DFT results

CsRbAg6Te2S2 (space group Cm) was studied in DFT (PBEsol), where its CBM effective mass equals 0.50 m_0.

V substituting for Ir in Sc2Ir2O7 (space group Fd-3m) (1 in 8) was studied in r²SCAN+rVV10 (remark: doubtful: it includes the strain energy of another functional's geometry), where its substitution energy equals -5.53 eV.

The point defect $\mathrm{Pd_{Y}}$ in Y$_2$C$_3$N$_6$ (space group P$\bar{1}$, #2) (1 out of 6) was studied in SevenNet-l3i5 (machine-learned potential), where its substitution energy equals 7.95 eV.

Within DFT (LDA), Pt$_2$Hf$_2$S$_3$Se$_5$ (space group Cm, #8) is found to have a calculated minimum direct band gap of 0.446 eV.

Within DFT (PBEsol), NbRuPt$_2$ intermetallic (space group P4/mmm, #123) is found to have a DOS within ~0.4 eV of E$_F$ of 0.575 states/eV per atom.

Within DFT (r2SCAN), the point defect $\mathrm{Mo_{Sn}}$ (q = 0) (9-fold site) in MoSn$_5$ intermetallic (space group I4/mcm, #140) (simulation box of 24 atoms) is found to have an average outward displacement of the defect's nearest neighbors of -0.139 Å and a largest displacement of a host atom of 0.319 Å.

MgPdAuZn intermetallic (space group F$\bar{4}$3m, #216) was studied in PET-OMat-S (machine-learned potential), where its G$_{Hill}$ equals 18.56 GPa, its Hill-averaged Young's modulus equals 52.60 GPa, its elastic constant C$_{11}$ equals 107.2 GPa, its elastic constant C$_{12}$ equals 104.3 GPa, its elastic constant C$_{44}$ equals 55.06 GPa and its VRH Poisson's ratio equals 0.417.

The (001) surface of MgScGa (space group Pnma) (16.6 Å film) was studied in PET-OMAD-S (machine-learned potential), where its γ$_{surf}$ equals 1.27 J/m².

The point defect $\mathrm{Ge_{Si}}$ in hafnium silicide Hf$_3$Si$_2$ (space group P4/mbm, #127) (1 out of 12) was studied in hybrid DFT (HSE06), where its substitution energy equals 0.22 eV.

Within DFT (r2SCAN), the point defect $\mathrm{Br_{Te}}$ (next to 3 Bi) in a sheet of ScGeBiTe$_4$ (1 out of 16) is found to have a M$_{tot}$ per cell of 1 Bohr magnetons and a highest spin moment of any atom of 0.100 Bohr magnetons.

A neutral C interstitial in Zr4N3 (space group I4/mmm) (35-atom cell, N-rich) was studied in DFT (PBEsol), where its formation enthalpy equals -2.46 eV.

The (010) facet of titanium platinum germanide TiPtGe$_2$ (space group Pmc2$_1$, #26) (6.4 Å slab) was studied in DFT (r2SCAN), where its mean nearest-neighbor separation equals 2.505 Å, its slab thickness d between the centres of the outermost atoms equals 4.674 Å and its shortest interatomic distance equals 2.435 Å.

IrNi$_5$ intermetallic (space group P$\bar{6}$2m, #189) was studied in DFT (PBEsol), where its DOS within ~0.2 eV of E$_F$ equals 1.596 states/eV per atom, its spin polarization around the Fermi energy equals -53.58 %, its G$_{Hill}$ equals 92.77 GPa, its Hill-averaged Young's modulus equals 247.2 GPa, its elastic constant C$_{11}$ equals 396.5 GPa and its elastic constant C$_{12}$ equals 179.6 GPa.

The point defect $\mathrm{Zn_{Al}}$ (next to 4 Sb) in Al$_2$GaPSb$_2$ (space group P3m1, #156) (1 out of 18) was studied in DFT (r2SCAN), where its lattice parameter a equals 4.192 Å, its unit-cell parameter c equals 10.34 Å, its average distance from the dopant site to its 4 nearest neighbors equals 2.582 Å and its volume change per atom equals -0.438 %.

Within HISS, the (110) facet of potassium sodium antimonide KNa$_2$Sb (space group Fm$\bar{3}$m, #225) (13.6 Å slab) is found to have an ionization potential of 3.55 eV.

The point defect $\mathrm{P_{Sb}}$ (q = 0) (next to 2 Al and 2 In) in AlIn$_3$P$_2$Sb$_2$ (space group Amm2, #38) (simulation box of 32 atoms) was studied in hybrid DFT (HSE06), where its average outward displacement of the defect's nearest neighbors equals -0.191 Å and its largest displacement of a host atom equals 0.193 Å.